Computed values

Crystal & Method & Remark & E$_{a}$ (forward, from the last local minimum before the TS) [eV] & Reverse E$_{a}$ from the product-side minimum next to the TS [eV] \\
\hline
surface reaction AlI$_{3}$(a) → AlI$_{2}$(a) + I(a) over IrAl(110) & non-spin-polarized r2SCAN+rVV10//rev-vdW-DF2 & the same calculation in rev-vdW-DF2 missed its lab check; these minima needn't be the lowest & 0.009 & 0.112 \\
cyclo[C(C)CHCHCHCH](ads) + O(ads) → cyclo[C(C)CCHCHCH](ads) + OH(ads) on Rh(211) & non-spin-polarized r2SCAN+rVV10//rev-vdW-DF2 in VASP & the same calculation in rev-vdW-DF2 missed its lab check; these minima needn't be the lowest & 1.055 & 0.535 \\
NH$_{3}$(ads) → NH$_{2}$(ads) + H(ads) on the Mo(321) surface & non-spin-polarized r2SCAN+rVV10//rev-vdW-DF2 & the same calculation in rev-vdW-DF2 missed its lab check; these minima needn't be the lowest & 0.622 & 2.092 \\
cleavage of AlH(CH$_{3}$)$_{2}$Br adsorbed on Al$_{3}$Ta(110) into AlH(CH$_{3}$)Br and CH$_{3}$ surface species & non-spin-polarized r2SCAN+rVV10//rev-vdW-DF2 & the same calculation in rev-vdW-DF2 missed its lab check; these minima needn't be the lowest & 0.057 & 0.045 \\
reaction cyclo[CCHCHCHCH]* → cyclo[CCCHCHCH]* + H* on Al3Sc(111) & non-spin-polarized r2SCAN+rVV10//rev-vdW-DF2 & the same calculation in rev-vdW-DF2 missed its lab check; these minima needn't be the lowest & 1.317 & 1.329 \\
the reaction CH3NH* → CH2NH* + H* on θ-CuAl2(001) & non-spin-polarized r2SCAN+rVV10//rev-vdW-DF2 & the same calculation in rev-vdW-DF2 missed its lab check; these minima needn't be the lowest & 0.785 & 0.011 \\
the reaction RuH(PF3)2* → Ru(PF3)2* + H* on CsCl-type RuSi(110) & non-spin-polarized r2SCAN+rVV10//rev-vdW-DF2 in VASP & the same calculation in rev-vdW-DF2 missed its lab check; these minima needn't be the lowest & 0.666 & 0.019 \\
the reaction CCHCCHCO* → CHCCHC* + CO* on Ru(0001) & non-spin-polarized r2SCAN+rVV10//rev-vdW-DF2 & the same calculation in rev-vdW-DF2 missed its lab check; these minima needn't be the lowest & 0.654 & 1.371 \\
reaction CH2* → CH* + H* on ε-TaN(10-11) & non-spin-polarized r2SCAN+rVV10//rev-vdW-DF2 & the same calculation in rev-vdW-DF2 missed its lab check; these minima needn't be the lowest & 0.374 & 0.378 \\
reaction SiN* → N* + Si* on NiSi(111) & non-spin-polarized r2SCAN+rVV10//rev-vdW-DF2 in VASP & the same calculation in rev-vdW-DF2 missed its lab check; these minima needn't be the lowest & 0.893 & 1.530 \\
the reaction CH3CH2CH2CH2* → CH3CH2CH2CH* + H* on tetragonal WSi2(112) & non-spin-polarized r2SCAN+rVV10//rev-vdW-DF2 in VASP & the same calculation in rev-vdW-DF2 missed its lab check; these minima needn't be the lowest & 1.443 & 0.108 \\
reaction Ti(N(CH3)2)2Cl2* + H* → Ti(N(CH3)2)2Cl* + HCl* on C54-TiSi2(111) & non-spin-polarized r2SCAN+rVV10//rev-vdW-DF2 in VASP & the same calculation in rev-vdW-DF2 missed its lab check; these minima needn't be the lowest & 1.928 & 0.462 \\